- Sc8HfGe3N3 in P1, two dopants in close proximity: r²SCAN shortest Hf–Hf distance 3.118 angstrom